Simulation summary

## Cu2Ga3Al (P-4m2)
r2SCAN results
stiffness coefficient c11: 159 GPa
stiffness coefficient c12: 50.8 GPa
stiffness coefficient c13: 79.3 GPa
stiffness coefficient c33: 139 GPa
stiffness coefficient c44: 55.2 GPa
stiffness coefficient c66: 29.8 GPa

## orthorhombic HfTaC (hafnium tantalum carbide) (Pnma)
r2SCAN results
remark: metallic, and in good metals electrons carry most of the heat
Pugh ratio (K/G): 1.60
longitudinal sound velocity: 5.32 km s⁻¹
transverse wave speed cT: 3.11 km s⁻¹
mean acoustic wave velocity: 3.45 km s⁻¹
Debye temperature: 417 K
minimal lattice thermal conductivity (k_min): 1.1 W/mK

## rhombohedral Rb3Y3NpSe8 (rubidium yttrium neptunium selenide) (R-3m)
r2SCAN+rVV10 results
valence-band separation Ev1 − Ev2 within the VBM spin channel: 0.02 eV

## hexagonal Mo2P3 (molybdenum phosphide) (P-6m2)
r2SCAN results
electric field gradient (EFG) Vzz at molybdenum nuclei: -5.98 ×10²¹ V/m²
η of the EFG at Mo: 0.00
Mo NQCC (absolute value): 3.18 MHz
Mo NQR frequency ν_NQR (highest line): 0.954 MHz

## orthorhombic BiNSbSc4 (Cmcm)
r2SCAN results
resistivity × MFP, worst axis: 32.6 ×10⁻¹⁶ Ω m²
spin polarization of the current: 6 %

## triclinic C10H9N3O2S2 (P-1)
r2SCAN+rVV10 shifted to the HSE06 gap results
principal refractive index at 589 nm (axis inclined 55° to c): 1.59
real part of the refractive index at 589 nm with the electric field 23° off the b axis: 2.06
principal refractive index at 589 nm (33° from a): 3.14

## orthorhombic Cm2Se2S (Cmcm)
HSE06 results
computed direct band gap: 1.50 eV
computed Eg (with SOC): 0.90 eV

## orthorhombic BCU (Cmcm)
r2SCAN results
largest local spin moment inside an integration sphere: 0.96 Bohr magnetons